Computed values

With r2SCAN on r2SCAN+rVV10 geometries, we obtain for a freestanding Hf₀.₅Zr₀.₅O₂ membrane with (-111) faces and 5 cation layers, derived from the monoclinic P21/c polymorph (Hf/Zr alternating plane by plane, after adsorption of 1 NH₃ per side per 44 Å² cell) (remark: not checked against measurements) a surface energy (mean of both faces, relative to the crystal and free NH3 at 0 K) of 0.77 J/m2, an energy relative to the bulk monoclinic (P21/c) phase and free NH3 at 0 K of 211.5 meV per cation and an energy change from the bare film (per NH3 taken up, negative if favorable) of -1.169 eV.